crystal	symmetry	method	result
HfTa8Pt8AuGa9	P31m, No. 157	DFT-r2SCAN	bulk modulus K 186 GPa
cubic perovskite BaSiO3	Pm-3m	r²SCAN0	high-frequency dielectric constant 3.90; min ω_opt(Γ) -74 cm^-1; highest Γ-point phonon frequency including LO–TO splitting 700 cm^-1
CsK2P	P-3m1, No. 164	r²SCAN+rVV10	V/N 37.4 Å3/atom
HfNbB4	P6/mmm	phonons alone in r²SCAN, at 300 K	electron MFP at 300 K from r²SCAN 14.7 nm